band alignment (HSE06, as a correction to r2SCAN+rVV10) run on spinel Y2CdS4(100) surface (Fd-3m), atoms: as cut, against: water finished: HSE06 driving force for photocatalytic H₂ evolution at pH 7 = 0.96 eV, VBM offset below the O₂/H₂O redox level at pH 7 (HSE06) = -0.08 eV, min(HER margin, OER margin) at pH = 7 from HSE06 = -0.08 eV